r²SCAN predicts that Au7Ga2 [P-62m] has a density of states at the Fermi level with spin-orbit coupling of 0.23 per eV per atom.
r²SCAN gives IrGe2 [No. 58] a density of states at the Fermi level with spin-orbit coupling of 0.38 per eV per atom.
r²SCAN gives MgTi5Pt6 [No. 71] a density of states at the Fermi level with spin-orbit coupling of 0.66 per eV per atom and a SOC-corrected cohesive energy of 5.59 eV/atom.
r²SCAN gives ScTi2Ta [P4/mmm] a density of states at the Fermi level with spin-orbit coupling of 1.09 per eV per atom and a SOC-corrected cohesive energy of 5.11 eV/atom.
r²SCAN predicts that Cu2IrGa [No. 123] has a density of states at the Fermi level with spin-orbit coupling of 0.25 per eV per atom.
r²SCAN predicts that Gd3Co4Sn13 [No. 223] has a density of states at the Fermi level with spin-orbit coupling of 0.35 per eV per atom.
r²SCAN gives SrIr2Ga9 [No. 191] a density of states at the Fermi level with spin-orbit coupling of 0.14 per eV per atom.
r²SCAN gives PtSi2 [Pnnm] a density of states at the Fermi level with spin-orbit coupling of 0.32 per eV per atom and a SOC-corrected cohesive energy of 5.23 eV/atom.
r²SCAN predicts that Y3Co2Au [No. 123] has a density of states at the Fermi level with spin-orbit coupling of 0.43 per eV per atom.
r²SCAN gives CoRh2Pt3 [No. 11] a density of states at the Fermi level with spin-orbit coupling of 0.97 per eV per atom and a SOC-corrected cohesive energy of 5.16 eV/atom.
r²SCAN gives PdPt2Te4 [C2/m] a density of states at the Fermi level with spin-orbit coupling of 0.42 per eV per atom.
r²SCAN predicts that monoclinic Pt3Si has a density of states at the Fermi level with spin-orbit coupling of 0.14 per eV per atom and a SOC-corrected cohesive energy of 5.52 eV/atom.